First-principles data

formula & symmetry & system & method & remark & ⁹¹Zr anisotropic hyperfine coupling constant b (A∥ = a + 2b) [MHz] \\
\hline
ZrHfO4 & Pc & W–vacancy defect pair (W_Hf–V_O), polar orthorhombic phase, Hf and Zr in alternate (001) planes, charge 0, spin 1, on the O site with 2 Hf and 2 Zr at a mean 2.19 Å, about C1 symmetry, nucleus: Zr with 6 O at 2.07 to 2.21 Å, 3.33 Å from the atom with the most spin & DD-PBE0 on HSE06 geometries & hardly checked against measurements for such a metal; the isotropic part lacks core polarization & 1.13 \\
monoclinic ZrO2 & P21/c & Nb on Zr's site next to interstitial F, charge +1, spin 1/2, about C1 symmetry, nucleus: Zr with 7 O at 2.05 to 2.28 Å, 3.03 Å from the atom with the most spin & HSE06 & a lower, rearranged state exists; the isotropic part lacks core polarization & 0.19 \\
ZrSiO4 & I41/amd & Al on Si's site next to a vacancy of O, charge 0, spin 1/2, about Cs symmetry, nucleus: Zr with 7 O at 2.07 to 2.25 Å, 3.69 Å from the atom with the most spin & r2SCAN on HSE06 geometries & the isotropic part lacks core polarization; in a test radical the isotropic part was over 25% off the all-electron value & -9.70 \\
wurtzite AlN & P63mc & Zr–N defect pair (Zr_Al–N_i), charge -1, spin 1/2, about C1 symmetry, nucleus: Zr with 5 N at 2.04 to 2.13 Å, part of the defect, 2.04 Å from the atom with the most spin & HSE06 & this charge is never the stable one; the isotropic part lacks core polarization & 1.41 \\
α-Al2O3 & R-3c & Zr on Al's site next to interstitial H, charge -1, spin 1/2, about C1 symmetry, nucleus: Zr with 1 H at 1.77 Å and 6 O at 2.07 to 2.22 Å, part of the defect and with the most spin & PBEsol on HSE06 geometries & hardly checked against measurements for such a metal; the orbital term is left out, and may be large; the isotropic part lacks core polarization & 25.2 \\
quartz (SiO2) & P3221 & S–Zr defect pair (S_O–Zr_Si), charge +1, spin 1/2, about C1 symmetry, nucleus: Zr with 5 O at 1.90 to 2.57 Å and 1 S at 2.75 Å, part of the defect, 2.75 Å from the atom with the most spin & HSE06 & the isotropic part lacks core polarization & 0.34 \\